| formula | symmetry | functional | real permittivity ε′ at 633 nm | imaginary part of the dielectric constant at a wavelength of 633 nm |
|---|---|---|---|---|
| tetragonal PtCu3 | I4/mmm, No. 139 | r2SCAN meta-GGA | -9.5 | 19 |